DFT results

According to r2SCAN ΔSCF, an O atom (of a hydroxyl; neighbours Ga at 1.95 Å (which has 4 O), Zn at 1.96 Å (4 O), In at 2.43 Å (5 O); H at 1.082 Å; 1.08 Å from the defect) at interstitial H (charge -1; as a hydroxyl; nearest metals Zn at 2.4 Å, Ga at 2.5 Å, In at 2.6 Å, In at 2.7 Å and In at 2.8 Å) in a-In–Ga–Zn–O with cation ratio In:Ga:Zn = 5:1:3 (remark: a learned potential made the glass; metals trap two of the electrons, and in HSE06 such forms are almost never as stable as charge +1; without the cell's charged background, about 0.2 eV higher per unit of positive charge) has a XPS chemical shift ΔEb of the O 1s level relative to its mean in the defect-free film of 1.22 eV.
According to DD-r2SCAN, Cu on Hf's site in HfZrO4 (space group Pc) (net spin 1 μB at charge -2 and 0 μB at charge -3) has a transition level ε(-2/-3) measured from the VBM of 4.53 eV and a transition level ε(-2/-3) measured down from the CBM of 1.80 eV.
According to rev-vdW-DF2, an adlayer of atomic O on Al/Co-terminated CoAl(110) (0.91 nm² cell) (remark: the surface itself rearranges; at best metastable in rev-vdW-DF2; lies above a mixture of thinner and denser layers in rev-vdW-DF2) has a Φ at 14.3 adsorbates per nm² of 5.56 eV and a mean net charge per adsorbate from Bader analysis, coverage 14.3 per nm² of -1.47 e.
At the DFT-r2SCAN level, an O atom (bonded to 3 Ga; 2.99 Å from the defect) at an O vacancy holding one H (charge -1; as H on metal; the missing O was bonded to 1 In and 2 Ga; nearest metals Ga at 1.9 Å, In at 2.0 Å, Ga at 2.4 Å, Ga at 3.4 Å and Ga at 3.6 Å) in amorphous In-Ga oxide (In:Ga = 1:5) (remark: not checked against measurements; a learned potential made the glass; metals trap two of the electrons, and in HSE06 such forms are almost never as stable as charge +1; without the cell's charged background, about 0.2 eV higher per unit of positive charge; with the core hole its sign may differ) shows an O 1s BE shift (initial state only) vs. mean O BE of the defect-free film of -0.32 eV and a defect-induced initial-state shift in the O 1s binding energy of the same atom of -0.06 eV.
According to transition-state theory on rev-vdW-DF2//r2SCAN+rVV10, the reaction [C2H5O]* + MoO2Cl2 → Cl* + [C2H5O]MoO2Cl at a full inhibitor layer of ethanol (bound by EtOH + OH* → C2H5O* + H2O; 5.9 per nm²) on amorphous HfO₂ with 6.7 OH/nm² (lateral cell area 1.19 nm², under 10 Pa of gas) (remark: not checked against measurements; from a constrained structure, not a true saddle; in the adsorbed product the ligand only bridges to the surface; one patch of a glass that a learned potential made; the constraint may raise the top; with estimated vibrations) has a log10 of the site-normalized net reaction rate in s⁻¹ at 250 °C, with competing channels neglected of -2.1, a log10 of the site-normalized net reaction rate in s⁻¹ at 400 °C, with competing channels neglected of -1.8 and a log10 of the site-normalized net reaction rate in s⁻¹ at 550 °C, with competing channels neglected of -1.6.
According to ωB97M-V//ωB97X-D3(BJ), the gas-phase dissociation FeMe → Fe + CH3 (remark: not checked against measurements) has a D_0 of 1.90 eV.
According to DFT-r2SCAN, a Ru-for-Ge substitution (Ru(Ge)) in rutile germanium oxide (space group P4₂/mnm) (ground-state configuration in each charge state) (remark: not checked against measurements) has a relaxation volume of the defect with charge +1, electron chemical potential at the VBM of 4.6 Å3 and a relaxation volume for q = +1, EF at the CBM of 12.9 Å3.
According to RPBE//rev-vdW-DF2, Cl adatom on Rh(111) precovered with 6.0 Cl atoms per nm² (cell cross-section 1.01 nm^2) (remark: the same calculation in rev-vdW-DF2 missed its lab check on clean surfaces) has an adsorption energy (negative values indicate binding) of -2.36 eV and a ΔE_ads relative to the clean surface (positive = weaker adsorption) of 0.59 eV.
According to transition-state theory on HSE06-D3(BJ)//r2SCAN+rVV10, the reaction C4H10O3P* + H* → C4H10 + HO3P* at a full inhibitor layer of butylphosphonic acid (bound by BuPO3H2 + OH* → PC4H10O3* + H2O; 5.4 per nm²) on amorphous Al₂O₃ with 7.2 OH/nm² (simulation cell cross-section 1.11 nm²) (remark: r2SCAN+rVV10 missed its lab check on layers' densities and losses; a higher saddle may lie on the way; one patch of a glass that a learned potential made; other bonds change too; the loss may only thin the layer; the slab has a lower form; with estimated vibrations) has a log10 of the site-normalized net reaction rate in s⁻¹ at 150 °C, with competing channels neglected of -28.5, a log10 of the site-normalized net reaction rate in s⁻¹ at 250 °C, with competing channels neglected of -20.5, a log10 of the site-normalized net reaction rate in s⁻¹ at 350 °C, with competing channels neglected of -15.2 and a log10 of the site-normalized net reaction rate in s⁻¹ at 450 °C, with competing channels neglected of -11.3.
According to DFT-r2SCAN, a vacancy on the Al sublattice (V(Al)) in Os₂Al₃ (space group I4/mmm) (Al 4e site) has a defect relaxation volume (245-site supercell) of -6.5 Å3 and a shortest vacancy–Os distance of 2.48 Å.
According to LAK on r2SCAN geometries, an O atom (bonded to 2 In and 2 Zn; 3.19 Å from the defect) at an O vacancy holding one H (charge -1; as H on metal; the missing O was bonded to 2 In and 2 Zn; nearest metals In at 2.0 Å, Zn at 2.0 Å, In at 2.5 Å, Zn at 2.8 Å and Ga at 3.6 Å) in InGaZnO₄ (amorphous) (remark: such values missed their lab check; a learned potential made the glass; it may ionize in a larger cell; metals trap two of the electrons, and in HSE06 such forms are almost never as stable as charge +1) has an oxygen-17 quadrupolar coupling C_Q of -3.02 MHz.
According to LC-ωPBE-D3(BJ)/SMD//B3LYP-D4, the aqueous cleavage of the Si-Si bond of SiF-Si under the dimer of a nine-atom cage cut from Si(100) and capped with H (a cluster model of silicon) by F⁻ (associative attack at 1 molar etchant, with 3 more water molecules included explicitly) (remark: this method missed its lab check) has a ΔGRC relative to isolated reactants (T = 25 °C) of 32.6 kJ mol⁻¹, a relative Gibbs energy of intermediate 1 (adduct, 25 °C, separated reactants = 0) of 31.3 kJ mol⁻¹, a Gibbs free energy of the second intermediate (bond cleaved, new group on the central atom) relative to the separated reactants at 25 °C of 79.3 kJ mol⁻¹, a relative Gibbs energy of IM3 at 25 °C (bond broken, new group bound to the center, separated reactants = 0) of 84.5 kJ mol⁻¹, a ΔG_TS4 relative to the sum of the isolated reactants (H transfer, T = 25 °C) of 79.2 kJ mol⁻¹ and a relative free energy of the product complex (PC) at 25 °C, with the sum of the isolated reactants set to zero of -66.9 kJ mol⁻¹.
At the transition-state theory on ωB97M-V//r2SCAN+rVV10 level, the reaction OH* + MeSO3H → O3SMe* + H2O (MeSO3H = methanesulfonic acid) on amorphous SiO₂ with 4.1 OH/nm² (lateral cell area 1.45 nm², under 10 Pa of gas) (remark: r2SCAN+rVV10 missed its lab check on sticking probabilities; one patch of a glass that a learned potential made; the slab has a lower form) shows an Arrhenius activation energy of the reaction from the adsorbed state at 250 °C of 0.65 eV, a lg(k/s⁻¹) for the reaction starting from the adsorbed state, 250 °C of 4.7, a lg(k_rev/s⁻¹), T = 250 °C of 7.8 and a decadic logarithm of the reaction probability per incident molecule at 250 °C of -2.2.
According to RPBE//r2SCAN+rVV10, I-covered Pt(111) at a coverage of 5.0 I atoms/nm², starting from the clean surface (0.80 nm^2 surface supercell) (remark: r2SCAN+rVV10 missed its lab check on level shifts; r2SCAN+rVV10's magnetism here may be an artefact) has a work function of 4.20 eV and a work function shift with respect to the unmodified surface of -1.30 eV.
According to DFT-r2SCAN, an O atom (bonded to 1 In, 1 Ga and 1 Zn; 3.02 Å from the defect) at an O vacancy (charge 0; the missing O was bonded to 1 In, 1 Ga and 2 Zn; nearest metals Ga at 1.4 Å, Zn at 1.4 Å, In at 2.5 Å, Zn at 2.7 Å and Zn at 3.4 Å) in amorphous In-Ga-Zn oxide (In:Ga:Zn = 1:3:2) (remark: not checked against measurements; a learned potential made the glass; with the core hole its sign may differ) has an O 1s BE shift (initial state only) vs. mean O BE of the defect-free film of -0.08 eV and a defect-induced initial-state shift in the O 1s binding energy of the same atom of 0.12 eV.
At the PBEsol (partly with r2SCAN force constants) + T-matrix and Boltzmann transport level, a Mo-for-Si substitution (Mo(Si)) in 4H-carborundum (1×10²⁰ cm⁻³ defects of charge +2 on quasi-cubic Si sites of the 4H lattice, mean over crystal directions, ignoring scattering by free carriers) (remark: the same calculation in r2SCAN missed its lab check on dopants that give free carriers; the defect's scattering is probably a little low; from a small supercell, whose images affect the defect strongly) shows a lattice thermal conductivity at room temperature with a boundary scattering length of 20 nm of 23.4 W m⁻¹ K⁻¹, a lattice thermal conductivity at room temperature with a boundary scattering length of 100 nm of 46.2 W m⁻¹ K⁻¹ and a lattice thermal conductivity at room temperature with a boundary scattering length of 1000 nm of 75.7 W m⁻¹ K⁻¹.
At the DFT-HSE06 level, interstitial B (Bᵢ) in Ge₄Se₃S (space group P1̄) (alloy with an ordered atomic arrangement) (remark: a lower state may be missing; this method missed its lab check) shows a transition level ε(+3/+1) measured from the VBM of 0.35 eV, a transition level ε(+3/+1) measured down from the CBM of 1.13 eV, a transition level ε(+1/-2) measured from the VBM of 0.94 eV, a transition level ε(+1/-2) measured down from the CBM of 0.54 eV, a transition level ε(-2/-3) measured from the VBM of 1.05 eV and a transition level ε(-2/-3) measured down from the CBM of 0.42 eV.
At the ωB97M-V//ωB97X-D3(BJ) level, the gas-phase dissociation MoMeCl3⁺ → MoMeCl2 + Cl⁺ (remark: not checked against measurements) shows a dissociation energy at 0 K of 8.14 eV.
According to DFT-r2SCAN, interstitial H in amorphous In-Ga-Zn oxide (In:Ga:Zn = 1:1:4) (charge -1, with H bonded to Zn at 1.68 Å, In at 1.83 Å, and 2.25 Å from the nearest O) (remark: a learned potential made the glass; this method's wavenumbers just missed their lab check) has a highest hydrogen mode frequency, harmonic of 1488 1/cm and a q_Bader(H) of -0.38 e.
At the ωB97M-V without VV10//ωB97X-D3(BJ) level, gaseous CFI (name: fluoroiodomethylene) shows a molecular dipole moment of 0.68 D.
At the ωB97M-V//ωB97X-D3(BJ) level, gaseous LaMe (name: methyllanthanum) shows an anion relaxation energy (E_relaxed − E_neutral geometry) of -0.02 eV.
According to r2SCAN ΔSCF on r2SCAN+rVV10 geometries, a C atom (bonded to 3 H and O) of intact adsorbed MeOH on p(2×1)-O/Mo(110) (0.5 ML, threefold hollow) (coverage 0.89 × 10¹⁴ cm⁻²) (remark: not checked against measurements) has a core-level C 1s binding-energy shift (relative to C bonded to 3 H and O in gaseous MeOH, after adding the adsorbate-free surface's work function) of -0.62 eV, an initial-state part of the C 1s shift (relative to C bonded to 3 H and O in gaseous MeOH, after adding the adsorbate-free surface's work function) of 1.90 eV and a final-state (screening) part of the C 1s shift (relative to C bonded to 3 H and O in gaseous MeOH, after adding the adsorbate-free surface's work function) of -2.52 eV.
According to PBE0-D3(BJ)//ωB97X-D3(BJ), dissociative electron attachment to gas-phase CH₃F yielding H⁻ and CH₂F (remark: not checked against measurements) has a 0 K thermochemical threshold energy of 3.54 eV.
At the optB88-vdW//r2SCAN+rVV10 level, TaCl5 adsorbed on a full inhibitor layer of (dimethylamino)trimethylsilane (bound by SiMe3(NMe2) → SiC5H14N* + ½ H2; 2.0 per nm²), less one molecule per cell, on bare W(110) (1.48 nm² cell) (remark: not checked against measurements) shows a molecular adsorption energy (negative if bound) of -4.62 eV.
According to LAK on r2SCAN geometries, an O atom (bonded to 3 In and 1 Ga; 2.89 Å from the defect) at an O vacancy holding one H (charge +1; as H on metal; the missing O was bonded to 4 In; nearest metals In at 2.2 Å, In at 2.3 Å, In at 2.4 Å, In at 2.5 Å and In at 3.7 Å) in a-InGaO (In:Ga = 1:1) (remark: such values missed their lab check; a learned potential made the glass) has an oxygen-17 quadrupolar coupling C_Q of 2.52 MHz.
At the HSE06 (relaxed in HSE06) level, O interstitial in amorphous In-Ga-Zn-O (In:Ga:Zn = 2:1:2) (at a site where it rests at charge 0 as a peroxide ion, with O bonded to Zn at 1.99 Å, Zn at 2.05 Å, and O bonded to Ga at 2.10 Å, In at 2.24 Å, Zn at 2.25 Å) (remark: a learned potential made the glass; not checked against measurements, and a related check on crystals missed; the RPA puts such levels lower in energy; one site in one model) shows a transition level ε(0/-2) measured down from the CBM of 0.73 eV.
At the ωB97M-V//ωB97X-D3(BJ) level, the GeHCl⁺ + F dissociation pathway of isolated GeHFCl⁺ (remark: not checked against measurements) shows a dissociation energy at 0 K of 4.62 eV.
According to DFT-r2SCAN, Ru interstitial in a-Al₃O₃N (q = +3, ensemble mean over amorphous models, lowest-energy site in each) (remark: a learned potential made the glass) has a Ru Bader charge of 1.21 e and a total magnetic moment of 3 Bohr magnetons.
According to r2SCAN + T-matrix and Boltzmann transport, a Si-for-Al substitution (Si(Al)) in zinc-blende aluminium arsenide (defect charge +1, concentration 1e20 cm⁻³, carrier-phonon scattering not included) (remark: this method missed its lab check on dopants that give free carriers; the defect's scattering is probably a little low) has an average phonon-defect scattering rate at 0.5 THz due to force-constant changes only of 0.0016 ns⁻¹, an average phonon-defect scattering rate at 1 THz due to force-constant changes only of 0.029 ns⁻¹, an average phonon-defect scattering rate at 1.5 THz due to force-constant changes only of 0.20 ns⁻¹, an average phonon-defect scattering rate at 2 THz due to force-constant changes only of 1.2 ns⁻¹, an average phonon-defect scattering rate at 3 THz due to force-constant changes only of 16 ns⁻¹ and an average phonon-defect scattering rate at 4 THz due to force-constant changes only of 19 ns⁻¹.
According to scalar-relativistic CCSD(T), an isolated pair of neutral Fe and Ag atoms (lowest electronic state found, head-on collision, by centre-of-mass energy) (remark: not checked against measurements) has a closest-approach distance at 10 eV of 1.583 Å, a closest-approach distance at 100 eV of 1.059 Å, a closest-approach distance at 300 eV of 0.820 Å, a closest-approach distance at 1000 eV of 0.606 Å and a closest-approach distance at 3000 eV of 0.430 Å.
According to DFT-PBEsol, polar orthorhombic ZrO₂ (space group 29) with a cation-site Ce fraction of 6.25% ((001) film, 0% biaxial strain, Zr₃₀Ce₂O₆₄ SQS cell, single domain, axis 1 = long axis, axis 3 ∥ P (fluorite reference)) (remark: not checked against measurements) has an elastic constant C44 of 79 GPa, an elastic constant C55 of 79 GPa and an elastic constant C66 of 113 GPa.
According to PBE0-D3(BJ)//ωB97X-D3(BJ), the gas-phase ion-pair formation e⁻ + AlCl(NEt2) → AlCl⁻ + NEt2⁺ (rearranged) + e⁻ (remark: not checked against measurements) has a 0 K thermochemical threshold energy of 6.78 eV.